Simulation summary

tetragonal LaVO4 [I41/amd], Ru substituting for V, 1 in 6 by optB88-vdW => total magnetic moment per cell 1 Bohr magnetons, largest atomic spin magnetic moment 0.566 Bohr magnetons